## Mo1 Se3 Y1 in P3m1, No. 156, isolated sheet, 1 layer
PBE+rVV10L results
magnetic moment per atom: 0.23 μB per atom

## (11$\bar{2}$0) ordered Ta$_{0.5}$Nb$_{0.5}$C surface in P$\bar{6}$m2, No. 187, 5.5 Å film
DFT (PBEsol) results
E$_{vac}$ − E$_F$: 3.94 eV

## Ga3AlN4 in C2/m, (010) surface, 7.5 Å film
r²SCAN+D4 results
ionization potential (IP): 4.78 eV

## ordered MoS$_{1.5}$Se$_{0.5}$ in Pmn2$_1$, No. 31, neutral S-on-Se antisite defect ($\mathrm{S_{Se}}$), 24-atom cell
PBE+D3(BJ) results
average outward displacement of the defect's nearest neighbors: -0.023 angstrom
largest displacement of a host atom: 0.024 angstrom